Crystal & Theory & Remark & Result \\
\hline
amorphous Y70Zr16Hf14 oxide & r2SCAN with HSE06's shift & a learned potential made the glass & computed Tauc gap energy E_T 5.330 eV; n(633 nm) 2.054 \\
a-Te-As-Sb (35 at.% As and 6 at.% Sb, balance Te) & r2SCAN with HSE06's shift & a learned potential made the glass; this method failed a lab check: Tauc gap, between like materials & computed Tauc gap energy E_T 0.571 eV \\
amorphous Ge26Se40Te34 & r2SCAN with HSE06's shift & a learned potential made the glass; this method failed a lab check: Tauc gap, between like materials & computed Tauc gap energy E_T 1.019 eV \\
amorphous tantalum silicon oxide (Ta0.61Si0.39O2.305) & r2SCAN with HSE06's shift & a learned potential made the glass & computed Tauc gap energy E_T 4.934 eV; n(633 nm) 1.840 \\
amorphous silicon magnesium boron oxide (Si0.69Mg0.19B0.12O1.75) & r2SCAN with HSE06's shift & a learned potential made the glass & computed Tauc gap energy E_T 6.876 eV; n(633 nm) 1.509 \\
amorphous Si57Ca43 oxynitride with 31% N & r2SCAN with HSE06's shift & a learned potential made the glass & computed Tauc gap energy E_T 5.006 eV; n(633 nm) 1.776 \\
a-Al36Hf5.9O43N15.1 & r2SCAN with HSE06's shift & a learned potential made the glass & computed Tauc gap energy E_T 4.435 eV; n(633 nm) 1.883 \\
amorphous Si53Ca23B16Y8 oxynitride with 39% N & r2SCAN with HSE06's shift & a learned potential made the glass & computed Tauc gap energy E_T 4.955 eV; n(633 nm) 1.792 \\
a-As-Se-Ge (35 at.% Se and 27 at.% Ge, balance As) & r2SCAN with HSE06's shift & a learned potential made the glass; this method failed a lab check: Tauc gap, between like materials & computed Tauc gap energy E_T 1.139 eV \\
a-Hf-Ti-Ta-O (cation ratio Hf:Ti:Ta = 84:10:6) & r2SCAN with HSE06's shift & a learned potential made the glass & computed Tauc gap energy E_T 4.690 eV; n(633 nm) 2.109 \\
amorphous Al54Hf32Mg14 oxide & r2SCAN with HSE06's shift & a learned potential made the glass & computed Tauc gap energy E_T 5.756 eV; n(633 nm) 1.830 \\
amorphous tin aluminum magnesium oxide (Sn0.61Al0.21Mg0.18O1.715) & r2SCAN with HSE06's shift & a learned potential made the glass & computed Tauc gap energy E_T 2.794 eV; n(633 nm) 1.955 \\
amorphous aluminum hafnium titanium oxide (Al0.6Hf0.26Ti0.14O1.7) & r2SCAN with HSE06's shift & a learned potential made the glass & computed Tauc gap energy E_T 4.464 eV; n(633 nm) 1.915 \\
amorphous Hf68Nb21Bi11 oxide & r2SCAN with HSE06's shift & a learned potential made the glass & computed Tauc gap energy E_T 4.339 eV; n(633 nm) 2.137 \\
a-Te-Sb-Ge-In (23 at.% Sb, 6 at.% Ge and 6 at.% In, balance Te) & r2SCAN with HSE06's shift & a learned potential made the glass; this method failed a lab check: Tauc gap, between like materials & computed Tauc gap energy E_T 0.695 eV \\
amorphous Al51P29Li20 oxide & r2SCAN with HSE06's shift & a learned potential made the glass & computed Tauc gap energy E_T 6.622 eV; n(633 nm) 1.550 \\